Computed values

C substituting for Si at the coincidence interface of C54 TiSi2(001) with Ti-terminated TiN(111) (one solute atom per 1.38 nm², matched at 7:19 surface cells, rotated by 4.2°, TiN strained by -3.1% and -3.6%, with a the shortest axis and c the longest) was studied in RPBE (remark: not checked against measurements; an idealized interface, with no sites tried inside the TiN; the host has moments that may be an artifact; the interface was relaxed in a higher electronic state; the solute relaxes over 1 Å off that site), where its segregation energy from its most stable form, off the lattice sites beside an empty Si site, in bulk TiSi2 (negative if bound) (most stable site) equals -2.14 eV.

substitutional C_Si at the coincidence-site interface of C54-structure TiSi2(001) with 3C-SiC(111) terminated by Si (one solute atom per 0.59 nm², matched at 3:7 surface cells, rotated by 10.7°, SiC strained by 1.6% and 1%, with a the shortest axis and c the longest) was studied in PBEsol (remark: not checked against measurements; an idealized interface, with no sites tried inside the SiC; the solute relaxes over 1 Å off that site), where its segregation energy from its most stable form, off the lattice sites beside an empty Si site, in bulk TiSi2 (negative if bound) (most stable site) equals -2.34 eV.